Computed values

GW (G0W0 from PBE) gives WMoO6 (space group No. 6) (uniaxial strain ε = +2.4% along [010]) a calculated E_gap of 2.44 eV.